Simulation summary

PBE0-D3(BJ)//ωB97X-D3(BJ) predicts that gaseous RuO(CH2CHCHCH2)(CO)2 has an ET − ES of 22.4 kJ mol⁻¹.